| Compound | Space group | Method | Result |
|---|---|---|---|
| BeLaAs2 | P4/nmm | r2SCAN | formation energy -0.88 eV/atom |
| InTbSiO5 | P21/c | r2SCAN | volume 12.1 Å³/atom |